Calculated properties

Within r2SCAN, Pt4Ir3Mo (I4/mmm, tetragonal) (in the MoCo3Pt4 lattice) is found to have a density of states within about 0.2 eV of the Fermi level of 1.047 states/eV per atom.
χ-Co3W ((10-10) in-plane biaxial strain of +0.8%) was studied in HSE06, where its calculated band gap equals 0.00 eV.